Calculated properties

FrCu3S2 in P-3m1, Ag substituting for Cu, 1 in 18 by DFT (r2SCAN) => cell length a 5.395 Å, lattice constant c 6.855 Å, avg. dopant–NN distance (2 neighbors) 2.402 Å, relative variation of the volume per atom 0.914 %
Sn4AgAuPd2(11-20) surface in P-3m1, trigonal, thickness t = 10.4 Å by hybrid DFT (HSE06) => DOS near EF (about ±0.2 eV) 0.332 states/eV per atom
RhIr9Nb2 in P4/mmm, tetragonal, neutral rhodium monovacancy (VRh), 48-atom supercell, referenced to the pure elements by DFT (r2SCAN) => formation enthalpy 1.43 eV
titanite-type CaGe2O5 in C2/c, monoclinic, vanadium-on-germanium substitution (6-fold site), 1-in-8 replacement by r2SCANh => computed widest DOS gap near the Fermi level EF 2.645 eV, computed energy of the lowest unoccupied state relative to the highest occupied state 2.645 eV, net spin magnetisation per cell 1 μB, max. atomic spin moment ms 0.850 μB